amorphous silicon oxycarbide with 9% C and no H (modelled as Si42C10O64), one N2 molecule, at one cell's lowest site, centred 3.45 Å from the nearest atom of the undisturbed glass, closest contact N to O 3.27 Å; r²SCAN on r²SCAN+rVV10 geometries (remark: not checked against measurements; the glass is a bond-switching model; for the intact gas, which may also react with the glass); E(host + dissolved gas) − E(host) − E(free gas): -0.09 eV